Calculated properties

Y₅As₄Te in Immm | G₀W₀@r2SCAN | lifetime of electrons at 2 eV by G0W0 7.1 fs | inelastic mean free path of electrons at 2 eV by G0W0 3.8 nm | inelastic mean free path of electrons at 5 eV by G0W0 1.1 nm | lifetime of holes at 2 eV by G0W0 16.4 fs | inelastic mean free path of holes at 2 eV by G0W0 5.8 nm
SrBiFeTiO₆ in R3 | r2SCAN | shear modulus 59 GPa | Young's modulus 151 GPa
Nb₂Sn in I4/mmm | r2SCAN | formation energy -0.2 eV/atom
δ-Sb₂Te | r2SCAN+rVV10 | bulk modulus 35 GPa
La₃TiO in Pm3̄m | PBEsol | volume 25 Å³/atom
CsAl(SeO4)2 in P-3 | r2SCAN | formation energy -1.5 eV/atom
ordered BeTe₀.₅S₀.₅ in I4̄2d | Boltzmann equation in r2SCAN | share of the lattice thermal conductivity that is tunnelling between modes at 300 K by the Boltzmann equation in r2SCAN 0.46 % | ratio of the best direction's lattice thermal conductivity to the worst's at 300 K by the Boltzmann equation in r2SCAN 1.13 | lattice thermal conductivity in its worst direction at 300 K by the Boltzmann equation in r2SCAN 30.74 W/(m K) | mean width of the phonons, as a share of their frequency, at 300 K by the Boltzmann equation in r2SCAN 0.42 % | mean lattice thermal conductivity in r2SCAN at 300 K 32.0 W/(m K)
YTi₂Fe₉ in R3̄m | r2SCAN | largest atomic moment 2.67 μB | magnetisation 1.23 T | size of the spin polarisation at Fermi level 32 %
Bi₃TeSe₂ in P3̄m1 | Boltzmann equation in r2SCAN+rVV10 | share of the lattice thermal conductivity that is tunnelling between modes at 300 K by the Boltzmann equation in r2SCAN 9.48 % | mean width of the phonons, as a share of their frequency, in r2SCAN with dispersion forces at 300 K 3.3 %
Sr4SiP4 in P-43n | r2SCAN+rVV10 | lattice thermal conductivity along a at 300 K by the Boltzmann equation in r2SCAN 4.19 W/(m K) | lattice thermal conductivity along b at 300 K by the Boltzmann equation in r2SCAN 4.19 W/(m K) | lattice thermal conductivity along c at 300 K by the Boltzmann equation in r2SCAN 4.19 W/(m K) | free path beyond which half of the heat is carried at 300 K by the Boltzmann equation in r2SCAN 165.5 nm | mean lattice thermal conductivity with one isotope of each element at 300 K by the Boltzmann equation in r2SCAN 4.19 W/(m K) | share of the heat-carrying phonons' scattering that is by four-phonon collisions at 300 K by the Boltzmann equation in r2SCAN 3.2 %
HfZr₅C₅ in Cm | r2SCAN, with independent particles | film's extinction coefficient k at 248 nm 1.80 | film's refractive index n at 248 nm 2.52
CdZn₂O₃ in Cmc2₁ | HSE06 | theoretical least direct gap 1.86 eV